Simulation summary

When the etch step (*O)3Si(SH) + H2O(g) → (*O)3Si(OH) + H2S(g) (H2O replacing SH) on (101) surface of α-cristobalite SiO2 with a single-silanol density of 4.9 nm⁻² (supercell cross-section 1.63 nm²) is calculated with r²SCAN+rVV10 (remark: not checked against measurements), the binding energy of the reactant to the surface (negative if bound) is -0.75 eV, the ΔE_rxn with reactants and products at infinite separation is -0.52 eV, the ΔE (separated reactants → adsorbed products) is -0.88 eV and the E_des of the gaseous product is 0.36 eV.